delta-Al3Ni2, Mg incorporated on the Ni sublattice, 1/12 substitution by DFT (PBEsol) → density of electronic states g(E) within roughly 0.4 eV on either side of the Fermi level 0.268 states/eV per atom
Mg4NbRh5 (P4/mmm) by rev-vdW-DF2 (remark: doubtful: it includes the strain energy of another functional's geometry) → formation energy from the elements -0.47 eV/atom
Y2ScGaN4 (C2/m), (010)-oriented surface, 6.5 Å slab by r2SCAN+D3(BJ) → calculated E_g 1.53 eV
trirutile Ta2VO6, Te incorporated on the Ta sublattice, 1/8 substitution by hybrid DFT (HSE06) (remark: not the ground state) → calculated widest gap in the density of states around E_F 0.424 eV, calculated electronic gap between occupied and empty levels 0.268 eV, net spin magnetisation per cell 11 Bohr magnetons, maximum local spin moment 2.538 Bohr magnetons
BaZn2Al5 (Immm), (100) surface, 8.5 Å film by hybrid DFT (HSE06) → workfunction 3.67 eV
K3Ag3As2 (R-3m) by TM → hole effective mass (harmonic mean over directions) 0.463 m0
Au3Cu2In (Cmmm), (010) surface, 19.4 Å film by DFT (PBEsol) → specific surface energy 0.93 J/m^2
CsMnTe2 (P-1), neutral interstitial Li, 32-atom supercell by N12 → calculated electronic gap between occupied and empty levels 0.000 eV
UAu2Al (Pnma), Zr incorporated on the U sublattice, 1/8 substitution by DFT (PBEsol) (remark: not the ground state) → density of electronic states g(E) within roughly 0.4 eV on either side of the Fermi level 1.657 states/eV per atom, spin polarization near the Fermi level 70.05 %, net spin magnetisation per cell 16.21 Bohr magnetons, maximum local spin moment 2.084 Bohr magnetons
K2LiBO3 (C2), Hg incorporated on the B sublattice, 1/4 substitution by DFT (r2SCAN) → net spin magnetisation per cell 1 Bohr magnetons, maximum local spin moment 0.623 Bohr magnetons
Cs3Tl2GaO6 (C2/m) by hybrid DFT (HSE06) → θ_D from elastic constants 228.6 K
Mg3Sc2Au2Zn (P-4m2) by hybrid DFT (HSE06) → density of electronic states g(E) within roughly 0.4 eV on either side of the Fermi level 0.405 states/eV per atom
CaPtIn5 (P4/mmm) by DFT (r2SCAN) → lattice constant a 4.703 angstrom, length of lattice vector c 7.515 angstrom
TiSnPt2Se8 (Cm) by HSE06+D3 → calculated E_g 1.02 eV
Hf2Ni4ZnAl (P-3m1), (10-10)-oriented surface, 3.5 Å slab by PET-OMat-S (machine-learned potential) → specific surface energy 2.40 J/m^2
RhPoAt (C2/m), sheet, 3 layers by rVV10 → cleaving energy 0.50 J/m^2